Simulation summary

When the reaction CH3CH2I* → CH2CH2I* + H* on Rh(111) precovered with 1.3 hfac per nm² (1.57 nm² cell, hfac: hexafluoroacetylacetonate) is calculated with optB88-vdW//rev-vdW-DF2 (remark: the same calculation in rev-vdW-DF2 missed its lab check on clean surfaces' barriers; the clean surface's cell may differ in width; further bonds break past the saddle), the transition-state energy relative to that on the clean surface, both referenced to the gas phase is 0.35 eV.
When the reaction CH3OH* → CH3* + OH* on Ru(10-15) precovered with 0.6 cymene per nm² (1.69 nm² cell, cymene: p-cymene) is calculated with RPBE//rev-vdW-DF2 (remark: the search may have missed a lower arrangement of the layer; the clean surface was searched harder than the layer; the clean surface's cell may differ in width), the transition-state energy relative to that on the clean surface, both referenced to the gas phase is 0.34 eV.
When the reaction CH3CH2OH* → CH2CH2OH* + H* on Mo(110) precovered with 1.7 C6H6 per nm² (1.75 nm² cell) is calculated with r²SCAN+rVV10//rev-vdW-DF2 (remark: the same calculation in rev-vdW-DF2 missed its lab check on clean surfaces' barriers; the clean surface's cell may differ in width), the transition-state energy relative to that on the clean surface, both referenced to the gas phase is 0.28 eV.
When the reaction chd* → cyclo[CH2CHCHCHCHCH]* + H* on Ir(111) precovered with 1.9 (EtCp) per nm² (1.61 nm² cell, chd: 1,3-cyclohexadiene) is calculated with r²SCAN+rVV10//rev-vdW-DF2 (remark: the same calculation in rev-vdW-DF2 missed its lab check on clean surfaces' barriers; the clean surface's cell may differ in width), the transition-state energy relative to that on the clean surface, both referenced to the gas phase is 0.54 eV.